amorphous InGaZnO4 (cooled at 270 K/ps), O atom (bonded to 1 In, 2 Ga and 1 Zn; 3.81 Å from the defect) at an O vacancy (charge +2; the missing O was bonded to 1 In and 2 Ga; nearest metals Ga at 2.1 Å, In at 2.2 Å, Ga at 2.4 Å, Zn at 3.0 Å and Ga at 3.0 Å) / r2SCAN (remark: not checked against measurements; a learned potential made the glass; includes a lasting rearrangement of the glass; without the cell's charged background, about 0.2 eV higher per unit of positive charge; with the core hole its sign may differ) / ΔEB(O 1s, initial state) with respect to the pristine-film O average: 0.22 eV / ΔEB(O 1s, initial state) with respect to the same site in the defect-free cell: -0.11 eV